Calculated properties

* Cd4HgTe5 (I-4), +1% (001) biaxial strain: DFT (PBEsol) energy relative to the unstrained structure 0.842 meV atom⁻¹, mean in-plane stress σ_∥ (positive = tensile) 0.390 GPa